First-principles data

r²SCAN ΔSCF run on InGaZnO₄ in the amorphous phase, O atom (neighbours Ga at 1.92 Å (which has 4 O), In at 2.12 Å (5 O), Zn at 2.19 Å (4 O), In at 2.29 Å (4 O); 2.54 Å from the defect) at an O vacancy holding one H (charge -1; as H on metal; the missing O was bonded to 3 In and 1 Zn; nearest metals In at 1.7 Å, Zn at 1.7 Å, In at 2.1 Å, In at 2.5 Å and Ga at 3.6 Å) (remark: not checked against measurements; a learned potential made the glass; it may ionize in a larger cell; metals trap two of the electrons, and in HSE06 such forms are almost never as stable as charge +1; without the cell's charged background, about 0.2 eV higher per unit of positive charge) finished: O 1s XPS binding energy shift vs. the mean over O atoms in the defect-free film = 0.20 eV
optB88-vdW on rev-vdW-DF2 geometries run on bare monoclinic HfO2(001), ordered monolayer of the carboxylic acid C7H5F9O2 (R-COOH → RCOO* + H*, R = 1H,1H,2H,2H-perfluorohexyl, H* on a surface anion), 3.79 molecules per nm², 1 per cell (remark: not checked against measurements; the surface may rebuild to a lower form; includes a rearrangement of the surface) finished: SAM formation energy per molecule vs the unfunctionalized surface and gas-phase precursor (negative if exothermic) = -3.17 eV
HSE06-D3(BJ)//r²SCAN+rVV10 run on α-cristobalite SiO₂(101) with a single-silanol density of 4.9 nm⁻², reaction O-H* + TiCp(OMe)3 → O-Ti(C5H5)(OMe)2* + MeOH (first ligand exchange), 1.63 nm² surface cell (remark: not checked against measurements) finished: adsorption energy E_ads of the reactant (negative = exothermic) = -1.39 eV, overall reaction energy ΔE (isolated reactants → isolated products) = -0.93 eV, reaction energy from separated reactants to separated products at the most favorable site found = -1.23 eV, energy of the adsorbed products relative to the separated reactants, prior to desorption = -1.54 eV, desorption energy E_des of the gaseous product = 0.61 eV
hybrid DFT (HSE06) run on oxygen interstitial near the heterointerface of an amorphous HfO₂ film on amorphous InGa₃Zn₂O₈, 0.7 Å from interface 1 in a-HfO₂, bonded to 1 O for q = +2 and to 2 Hf + 2 Zn for q = -2 (remark: one site in one model; not converged with the cell's size; its depth differs with its charge; this method missed its lab check) finished: trap energy ET − EV for the +2/+1 transition, with respect to the a-InGa₃Zn₂O₈ valence band = 1.35 eV, Ec − E(+2/+1), amorphous InGa₃Zn₂O₈ = 1.51 eV, trap energy ET − EV for the +2/+1 transition, with respect to the a-HfO₂ valence band = 0.79 eV, Ec − E(+2/+1), amorphous HfO₂ = 4.76 eV
rev-vdW-DF2 run on SiH₃CH₃ adsorption on NiSi(111) terminated by both Ni and Si, bearing 1.9 preadsorbed ethylcyclopentadienyl ligands per nm², 1.54 nm² surface supercell (remark: this method missed its lab check on clean surfaces; the clean surface's cell may differ in width; it binds differently on the clean surface) finished: ΔE_ads relative to the clean surface (positive = weaker adsorption) = 0.04 eV
LAK on r²SCAN geometries run on amorphous In-Ga-O with In:Ga = 3:1, O atom (bonded to 4 In; 2.89 Å from the defect) at interstitial H (charge -1; as H on metal; nearest metals In at 1.8 Å, In at 2.0 Å, Ga at 2.9 Å, In at 3.1 Å and In at 3.3 Å) (remark: such values missed their lab check; a learned potential made the glass; usually not the lowest form at this charge; the sign means little, as η is near 1) finished: nuclear quadrupole coupling constant C_Q of ¹⁷O = 1.43 MHz
LAK with a full core hole on r²SCAN geometries run on amorphous In-Ga oxide (In:Ga = 2:1), O atom (neighbours Ga at 1.88 Å (which has 4 O), In at 2.13 Å (5 O), In at 2.23 Å (5 O), In at 2.53 Å (6 O); 1.82 Å from the defect) at an O vacancy (charge +2; the missing O was bonded to 1 In and 2 Ga; nearest metals Ga at 2.1 Å, Ga at 2.2 Å, In at 2.3 Å, Ga at 3.2 Å and In at 3.5 Å), 1 eV broadening, energy scale calibrated to ZnO's measured peak (remark: such values missed their lab check; a learned potential made the glass) finished: O K-edge onset energy (σ = 0.25 Mb) = 531.95 eV, O K-edge absorption centroid position in the 528–548 eV window = 538.26 eV, energy position of peak 1 of 3 in the O K-edge X-ray absorption near-edge structure = 533.8 eV, O K-edge NEXAFS peak energy (2nd peak out of 3) = 537.8 eV, photon energy at the 3rd of 3 O K-edge absorption maxima = 542.5 eV
r²SCAN ΔSCF on r²SCAN+rVV10 geometries run on bare (101) surface of anatase TiO₂, surface O atom (bonded to 2 Ti, and to Ta of the adsorbate; level with the adsorbate-free surface's top heavy atom; one of 2 alike) beside the adsorbed product of the step Ta(NMe2)5 → Ta(NMe2)4* + NMe2*, coverage 0.86 × 10¹⁴ cm⁻² (remark: its lab check passed, but had no case like this; the product may have lower forms) finished: EB(O 1s) (adsorbate-free surface E_vac = 0, calibrated to one experimental line) = 535.80 eV, O 1s CLS relative to the substrate component = 0.22 eV, O 1s BE shift from the substrate line (initial-state part only) = 0.10 eV, O 1s final-state shift vs. the substrate line = 0.12 eV